We ran DFT-PBEsol on CoPd [R-3m, no. 166] (ε_biax = -2.25% in the (0001) plane) (remark: not the ground state) and found that its net magnetization is 0.00 μ_B/atom. Measurements on unstrained CoPd (Fm-3m) find a saturation moment per atom of 1.16 μB (extrapolated to 0 K and infinite field, magnetic induction). When manganese aluminum [Pm-3m, no. 221] is calculated with DFT-PBEsol, the net magnetization is 0.93 μ_B/atom. When VWO4 [Cmmm, no. 65] is calculated with DFT-PBEsol, the net magnetization is 0.35 μ_B/atom. When NbMnLiO4 [Imma, no. 74] is calculated with DFT-r2SCAN (remark: not the ground state), the net magnetization is 0.67 μ_B/atom. When NiPt [R-3m] is calculated with DFT-r2SCAN, the net magnetization is 0.57 μ_B/atom. Experimentally, NiPt (disordered, Fm-3m) has a saturation moment per atom of 0.25 μB (disordered, vibrating sample magnetometer). We ran rev-vdW-DF2 on cubic GaMo4S8 and found that its net magnetization is 0.07 μ_B/atom. When Ni3Co3FeMn [R-3m, no. 166] (ε_biax = -0.8% in the (0001) plane) is calculated with DFT-PBE, the net magnetization is 1.37 μ_B/atom. We ran DFT (LDA) on a two-dimensional crystal of manganese disulfide (remark: not the ground state) and found that its net magnetization is 0.78 μ_B/atom. We ran DFT (LDA) on L12 AuFe3 and found that its net magnetization is 1.82 μ_B/atom. When RhFeLaGe4 [Pnma, no. 62] is calculated with DFT-PBE, the net magnetization is 0.00 μ_B/atom. When InCrV2O8 [C2/m] (-2% biaxial strain in the (001) plane) is calculated with DFT-PBEsol, the net magnetization is 0.25 μ_B/atom. When VZrS4 [P-6m2, no. 187] (ε_biax = +0.5% in the (0001) plane) is calculated with DFT-PBE, the net magnetization is 0.13 μ_B/atom.